- ScBiS3 (P21/m, monoclinic): HSE average distance between Sc and its 6 nearest neighbours 2.590 angstrom
- Ag3Sc2InSe6 (C2/m, monoclinic): HSE average distance between Sc and its 6 nearest neighbours 2.718 angstrom, average distance between In and its 6 nearest neighbours 2.749 angstrom
- La4Lu3ScO12 (P-1): HSE average distance between Sc and its 6 nearest neighbours 2.134 angstrom
- ScInW2N6 (Pm, monoclinic): GGA-PBEsol average distance between Sc and its 6 nearest neighbours 2.235 angstrom, average distance between In and its 6 nearest neighbours 2.300 angstrom